When an O atom (bonded to 1 In and 2 Ga; 2.83 Å from the defect) at an O vacancy holding two H (charge 0; as two H on metals; the missing O was bonded to 2 Ga; nearest metals Ga at 1.7 Å, Ga at 1.9 Å, Ga at 2.6 Å, In at 3.4 Å and In at 3.5 Å) in amorphous indium gallium oxide with an atomic In:Ga ratio of 1:2 is calculated with HSE06 on r²SCAN geometries (remark: such values missed their lab check; a learned potential made the glass; includes a lasting rearrangement of the glass), the ¹⁷O quadrupole coupling constant (C_Q) is 5.23 MHz. We ran HSE06 on r²SCAN geometries on an O atom (bonded to 2 Ga and 1 Zn; 3.64 Å from the defect) at interstitial H (charge -1; as a hydroxyl; nearest metals Ga at 2.4 Å, Ga at 2.5 Å, Ga at 2.6 Å, Ga at 2.6 Å and Ga at 2.9 Å) in amorphous gallium zinc oxide with an atomic Ga:Zn ratio of 5:1 (remark: such values missed their lab check; a learned potential made the glass; metals trap two of the electrons; includes a lasting rearrangement of the glass) and found that its ¹⁷O quadrupole coupling constant (C_Q) is 4.66 MHz.